Computed values

Within DFT-HSE06, ordered Cd$_{0.5}$Hg$_{0.5}$P$_{2}$ (space group F222) (remark: doubtful: it includes the strain energy of another functional's geometry) is found to have a formation energy of -0.07 eV/atom. Within PET-MAD-S 1.6 (machine-learned potential), BaGaSnH (space group P3m1) is found to have a formation energy of -0.63 eV/atom. Within DFT-r2SCAN, ThPbS3 (space group P21/m) is found to have a formation energy of -1.62 eV/atom. Within DFT-PBEsol, Ag$_{8}$InSbBi$_{2}$ (space group P$\bar{4}$m2) (superlattice with a 1 + 1 repeat) is found to have a formation energy of 0.04 eV/atom. Within DFT-r2SCAN, rock-salt InSe (space group Fm$\bar{3}$m) is found to have a formation energy of -0.55 eV/atom. In experiments on InSe (phase not stated), the formation enthalpy is -0.622 eV/atom. MgAl$_{2}$Se$_{4}$ (space group I$\bar{4}$) was studied in DFT-PBEsol, where its formation energy equals -0.95 eV/atom. HfPdSi (space group Pnma) was studied in TPSS (remark: doubtful: it includes the strain energy of another functional's geometry), where its formation energy equals -0.99 eV/atom. WMoRuRh (space group P4mm) (superlattice with a 3 + 3 repeat) was studied in PET-OMat-S (machine-learned potential), where its formation energy equals -0.06 eV/atom. Within WC, delafossite AgInO$_{2}$ (remark: doubtful: it includes the strain energy of another functional's geometry) is found to have a formation energy of -1.08 eV/atom. Mg$_{2}$C$_{3}$ (space group C2/m) was studied in DFT-r2SCAN, where its formation energy equals 0.03 eV/atom. As measured, Mg2C3 (Pnnm) has a formation enthalpy of 79.5 kJ/mol (298 K). Within DFT-PBEsol, TaRhCu (space group I4mm) is found to have a formation energy of -0.27 eV/atom. Ni$_{2}$AlSi$_{2}$ (space group P$\bar{3}$m1) was studied in DFT-PBEsol, where its formation energy equals -0.49 eV/atom. Ba$_{3}$PtPd$_{4}$Au$_{4}$ (space group P2) (superlattice with a 2 + 2 repeat) was studied in DFT-HSE06, where its formation energy equals -0.66 eV/atom. SrGa$_{3}$Al (space group I4mm) was studied in DFT-r2SCAN, where its formation energy equals -0.43 eV/atom. Within DFT-PBEsol, Os$_{2}$MnCoSn$_{8}$ (space group P42$_{1}$2) (superlattice with a 2 + 2 repeat) is found to have a formation energy of -0.04 eV/atom. Within DFT-HSE06, Ca$_{2}$Rh$_{2}$SiGeN$_{2}$ (space group P4mm) (superlattice with a 1 + 1 repeat) is found to have a formation energy of -0.97 eV/atom. FePd2Ag (space group P4/mmm) was studied in DFT-PBEsol, where its formation energy equals -0.05 eV/atom. MoTeSeF (space group P2/m) (superlattice with a 1 + 1 repeat) was studied in PET-MAD-S 1.6 (machine-learned potential) (remark: doubtful: the cells may differ in a second way, such as a distortion that only some of them made, so their differences needn't come from the stated change), where its formation energy equals -0.69 eV/atom. Within mBEEF, Y$_{2}$TaNbO$_{8}$ (space group I$\bar{4}$) (superlattice with a 1 + 1 repeat) (remark: doubtful: it includes the strain energy of another functional's geometry) is found to have a formation energy of -3.53 eV/atom. Within DFT-PBEsol, Ca2Sn4Se3S3 (space group P2/m) (1 + 1 superlattice) is found to have a formation energy of -0.96 eV/atom. Within DFT-r2SCAN, Hf4Pd (space group I4/mmm) is found to have a formation energy of -0.28 eV/atom. Within DFT-PBEsol, Pd$_{3}$Al (space group Pm$\bar{3}$m) is found to have a formation energy of -0.63 eV/atom. Within r²SCAN+rVV10, TiMoS$_{2}$Te$_{2}$ (space group P3m1) is found to have a formation energy of -0.85 eV/atom. TaNbTe4 (space group P3m1) (2 + 2 superlattice) was studied in r²SCAN+D3(BJ)-ATM (remark: doubtful: it includes the strain energy of another functional's geometry), where its formation energy equals -0.46 eV/atom. SnGeSi2C2 (space group Pmm2) (2 + 2 superlattice) was studied in DFT-HSE06 (remark: doubtful: it includes the strain energy of another functional's geometry), where its formation energy equals 0.53 eV/atom. Within DFT-PBEsol, galena (PbS) is found to have a formation energy of -0.57 eV/atom. Experimentally, it has a formation enthalpy of -100 kJ/mol (298 K). Hf$_{2}$Ti$_{2}$In$_{2}$AlGa (space group Pmm2) (superlattice with a 1 + 1 repeat) was studied in DFT-PBEsol, where its formation energy equals -0.33 eV/atom. Within DFT-HSE06, Zr$_{4}$RuRh$_{3}$ (space group Amm2) (remark: doubtful: it includes the strain energy of another functional's geometry) is found to have a formation energy of -0.98 eV/atom. ZnCd$_{5}$Se$_{2}$Te$_{4}$ (space group P3m1) was studied in DFT-r2SCAN, where its formation energy equals -0.61 eV/atom. BaPtGaSn$_{2}$ (space group I4mm) was studied in MACE-MPA-0 (machine-learned potential), where its formation energy equals -0.70 eV/atom. CaLaGa$_{4}$ (space group F$\bar{4}$3m) was studied in DFT-PBEsol, where its formation energy equals -0.54 eV/atom. Within DFT-HSE06, β-CuCNS (space group R3m) is found to have a formation energy of 0.11 eV/atom.